Simulation summary

bare W(110) versus amorphous Si3N4 with 4.3 NH2 and 4.3 NH per nm², initial uptake of tricarbonyl(cycloheptatriene)molybdenum after the inhibitor trimethoxy(propyl)silane (100 Pa; a layer with a one-molecule gap in each cell wherever it stays), precursor at 10 Pa by transition-state theory on r2SCAN+rVV10 (no better than guessing on published processes) (remark: this method missed its lab check on sticking probabilities; first steps on ideal surfaces, not a film's selectivity; one patch of a glass that a learned potential made; the slab has a lower form; this approach missed its lab check on selectivity) => lg of the substrate-to-substrate uptake rate ratio, W(110) divided by Si₃N₄, T = 150 °C 13.5